## clean Cu(111) compared with amorphous SiO$_{2}$ with an OH density of 4.1 nm⁻², initial uptake of trichloro(cyclopentadienyl)hafnium with no inhibitor, precursor at 10 Pa
transition-state theory on rev-vdW-DF2//r2SCAN+rVV10 (no better than guessing on published processes) results
remark: this method missed its lab check on sticking probabilities; first steps on ideal surfaces, not a film's selectivity; one patch of a glass that a learned potential made; the limits are for a further step that takes 1 s or no time; the slab has a lower form; this approach missed its lab check on selectivity; uptake on SiO2 may be too low
lower limit of the common logarithm of the Cu(111)-to-SiO$_{2}$ uptake-rate ratio at 150 °C: -7.4
lower limit of the common logarithm of the Cu(111)-to-SiO$_{2}$ uptake-rate ratio at 250 °C: -8.1
lower limit of the common logarithm of the Cu(111)-to-SiO$_{2}$ uptake-rate ratio at 350 °C: -8.6
upper end of the range of log10(rate on Cu(111) / rate on SiO$_{2}$) for uptake at 150 °C: 2.1
upper end of the range of log10(rate on Cu(111) / rate on SiO$_{2}$) for uptake at 250 °C: 2.4
upper end of the range of log10(rate on Cu(111) / rate on SiO$_{2}$) for uptake at 350 °C: 2.3